Computed values

Nb2MoO8 (space group P1, triclinic), +2.4% biaxial strain parallel to (001)
functional: DFT-PBEsol
strain energy Es: 9.524 meV/atom
⟨σ∥⟩ (tension positive): 4.216 GPa

CdIn2SnO6 (space group R3, rhombohedral), uniaxially strained by +3% along [1-100], zero transverse strain
functional: DFT-PBEsol
remark: doubtful: two programs disagree under PBEsol
strain energy Es: 9.118 meV/atom

CsBrF2 (space group R-3m, rhombohedral), (0001) biaxial strain, ε∥ = +1.5%, ε⊥ = 0
functional: AM05
strain energy Es: -0.031 meV/atom
⟨σ∥⟩ (tension positive): 0.299 GPa

InPS4 (space group I-4, tetragonal), under uniaxial strain of +0.5% in the [001] direction
functional: DFT-PBEsol
strain energy Es: 0.024 meV/atom
uniaxial tensile stress (negative in compression): 0.072 GPa

β-bismuth tetratitanate, under uniaxial strain of +0.5% in the [010] direction
functional: DFT (r2SCAN)
strain energy Es: 0.233 meV/atom
uniaxial tensile stress (negative in compression): 1.235 GPa

InAlWO6 (space group P-31c, trigonal), +3% biaxial strain parallel to (0001)
functional: DFT (r2SCAN)
strain energy Es: 23.31 meV/atom
⟨σ∥⟩ (tension positive): 11.06 GPa

Sr3Al2As4 (space group C2/c), +0.75% biaxial strain in the (100) plane
functional: PET-OMat-S (machine-learned potential)
strain energy Es: 0.795 meV/atom
⟨σ∥⟩ (tension positive): 0.619 GPa

InGa3Te2S2 (space group P3m1, trigonal), shear strain of +3.38% between the [1-100] and [11-20] directions
functional: DFT (LDA)
strain energy Es: 2.287 meV/atom
σ_shear: 0.861 GPa

AlP (space group P42/mnm), -3% biaxial strain in the (100) plane
functional: PET-OMat-S+D3(BJ) (machine-learned potential)
strain energy Es: 6.221 meV/atom
⟨σ∥⟩ (tension positive): -1.911 GPa

SrCa5O6 (space group C2/m, monoclinic), -0.5% biaxial strain parallel to (001)
functional: SevenNet-0 (machine-learned potential)
strain energy Es: 0.477 meV/atom
⟨σ∥⟩ (tension positive): -1.043 GPa

chalcopyrite ZnGeAs2 (space group I-42d), +1.2% biaxial strain in the (001) plane
functional: Hartree-Fock
strain energy Es: 2.499 meV/atom
⟨σ∥⟩ (tension positive): 1.385 GPa

AlInO2 (space group I4mm), +2% uniaxial strain along [110], other dimensions held
functional: DFT-PBEsol
strain energy Es: 5.180 meV/atom
uniaxial tensile stress (negative in compression): 5.361 GPa

trilithium nitride (space group Pm-3m, cubic), under uniaxial strain of +3% in the [001] direction
functional: MS-PBEl
strain energy Es: 2.985 meV/atom
uniaxial tensile stress (negative in compression): 2.974 GPa

Ru2Pt3 (space group R-3m, rhombohedral), +1.6% biaxial strain parallel to (0001)
functional: PET-OMat-S (machine-learned potential)
strain energy Es: 11.36 meV/atom
⟨σ∥⟩ (tension positive): 7.425 GPa

elpasolite cesium sodium iron chloride, shear strain of +1.5% between the [001] and [110] directions
functional: MACE-MPA-0 (machine-learned potential)
strain energy Es: 0.175 meV/atom
σ_shear: 0.132 GPa

AlB2N3 (space group P6_3mc, hexagonal), -1% biaxial strain parallel to (0001)
functional: DFT (r2SCAN)
strain energy Es: 3.649 meV/atom
⟨σ∥⟩ (tension positive): -7.456 GPa